Computed values

## MgRhIn<sub>4</sub> (space group I4/mcm)
r2SCAN+rVV10 results
ρ: 7.61 g/cm3
signed distance to the hull of all other phases (positive above): 7 meV per atom
cohesive energy (E<sub>coh</sub>): 3.34 eV per atom
density of states at the Fermi energy: 0.43 per eV per atom

## Ta<sub>2</sub>GeB (space group P6<sub>3</sub>/mmc)
r²SCAN results
formation energy: -0.55 eV per atom

## Pt<sub>6</sub>ZnIn (space group Fm-3m)
r²SCAN results
shear modulus: 73 GPa
E-modulus: 197 GPa

## Li4MgHg (space group P21/m), (012) surface
r²SCAN results
electron work function: 3.17 eV

## Ba<sub>8</sub>Sr<sub>7</sub>ZrO<sub>4</sub>(O<sub>2</sub>)<sub>14</sub> (space group P1)
r²SCAN results
bulk modulus: 73 GPa

## (001)-oriented Y<sub>2</sub>Pt surface (space group Pnma)
r²SCAN results
r2SCAN-calculated energy of nondissociative adsorption of CH<sub>4</sub>: -0.17 eV

## Ga2TeS (space group P-6m2)
r2SCAN+rVV10 results
net spin moment: 0.00 μB/atom

## V<sub>8</sub>Ru (space group I4/mmm)
r²SCAN results
computed VBM–CBM gap: 0.00 eV

## La<sub>3</sub>Si<sub>2</sub> (space group P4/mbm)
r2SCAN+rVV10 results
remark: the magnetic order is undecided
largest site-resolved magnetic moment: 0.12 μ_B
μ_0M_s: 0.06 T
absolute DOS spin polarization at E<sub>F</sub>: 32 %
energy of the lowest non-ferromagnetic order relative to the ferromagnetic state: 4 meV per magnetic atom

## Sr<sub>3</sub>Zn<sub>2</sub>Bi<sub>4</sub> (space group C2/m)
r2SCAN+rVV10 results
shear modulus: 20 GPa
E-modulus: 51 GPa

## (111)-oriented Sc<sub>3</sub>Zn<sub>3</sub>O surface (space group Fd-3m)
r²SCAN results
surface formation energy: 1.54 J/m²

## NaCdBi (space group Pnma)
r2SCAN+rVV10 results
bulk modulus: 32 GPa

## CsCl-type RuSi (space group Pm-3m)
r²SCAN results
shear modulus: 122 GPa
E-modulus: 321 GPa

## CaLaNi2 (space group Amm2)
r²SCAN results
volume: 22.3 Å3/atom

## Ca3Mg (space group P4/mmm)
r²SCAN results
ρ: 1.61 g/cm3
signed distance to the hull of all other phases (positive above): 15 meV per atom
cohesive energy (E<sub>coh</sub>): 2.02 eV per atom
density of states at the Fermi energy: 1.02 per eV per atom

## Ta3Ge (space group I-4), interstitial Ni
r²SCAN results
Ni–host binding energy for a single guest atom: -1.93 eV
volume change on inserting one Ni atom: 12.7 Å^3
Δμ<sub>tot</sub> of the cell upon incorporation of a single Ni atom: 0.00 μ_B

## (011)-oriented Fe<sub>3</sub>Al<sub>2</sub>Si<sub>4</sub> surface (space group Cmcm), NM calculation
r²SCAN results
surface formation energy: 2.02 J/m²

## TbCoSi (space group P4/nmm)
a learned potential, on slabs that it relaxed and DFT didn't results
weighted surface energy ⟨γ⟩ from the Wulff construction (slabs optimised with an ML potential, not with DFT): 1.50 J/m²
area fraction of the dominant facet family in the Wulff shape (MLIP-relaxed slabs, no DFT relaxation): 38 %
Wulff shape flatness (MLIP-relaxed slabs, no DFT relaxation): 1.698
Wulff shape elongation (MLIP-relaxed slabs, no DFT relaxation): 1
equilibrium morphology sphericity (slabs optimised by ML potential, not by DFT): 0.89

## SrO<sub>3</sub> (space group Aea2), point defect As<sub>O</sub>
the study of a defect (r2SCAN, against HSE06's band edges, with one trapped carrier's self-interaction removed) results
defect formation enthalpy at mid-gap E<sub>F</sub> under the growth conditions most favourable to the defect: 0.29 eV

## cubic perovskite TlMgF<sub>3</sub>
HSE results
computed VBM–CBM gap: 5.24 eV

## V3MoO6 (space group Ia-3), (111) surface, on: cation
r2SCAN+U results
remark: with the H2O split
H<sub>2</sub>O adsorption energy at a metal or metalloid cation site: -1.57 eV
adsorption energy difference (H<sub>2</sub>O minus NH<sub>3</sub>) at a metal or metalloid cation site: -0.22 eV

## (10-12)-oriented TbCuGe surface (space group P6<sub>3</sub>mc)
RPBE results
E<sub>ads</sub>(H) from RPBE: -0.89 eV

## wurtzite-derived Mg<sub>2</sub>SbN<sub>3</sub>
HSE results
n-type Fermi surface complexity factor N<sub>v</sub>*K* from HSE06: 1
HSE06 electron effective mass along the lightest direction: 0.22 mₑ
maximum eigenvalue of the electron effective mass tensor at the HSE06 level: 0.28 mₑ
smallest HSE06-calculated vertical energy difference between the electron band and the next band near the CB edge: 2.45 eV
assured n-type complexity factor calculated with the HSE06 hybrid functional: 1
assured HSE06 electron DOS effective mass: 0.25 mₑ

## NdCo2Ge2 (space group I4/mmm), (103) surface, slab: large
r²SCAN results
adsorption energy E<sub>ads</sub> of H at the r2SCAN level: -0.13 eV
adsorption energy E<sub>ads</sub> of S at the r2SCAN level: -1.55 eV
r2SCAN adsorption energy of H relative to that of S: 1.42 eV